DFT results

Compound; Symmetry; Method; Remark; ΔE_f [eV atom⁻¹]; experiment
HfCSe₄; C2/m, no. 12; r2SCAN+SOC; doubtful: it includes the strain energy of another functional's geometry; -0.14; -
NbTi₂Si₆; C222, no. 21; MACE-MPA-0 (machine-learned potential); -; -0.57; -
Sr₂CoGeSi₂; Fmmm, no. 69; PBE; -; -0.42; -
cobalt monosilicide; P6₃/mmc, no. 194; RPBE; doubtful: it includes the strain energy of another functional's geometry; 0.16; CoSi (FeSi type, P213): formation enthalpy -24 kcal/mol, or -0.52 eV/atom